Within r2SCAN with HSE06's shift, AsPTe glass (atomic ratio As:P:Te = 50:8:42) (remark: a learned potential made the glass; this method failed a lab check: Tauc gap, between like materials) is found to have a calculated Tauc gap of 0.548 eV.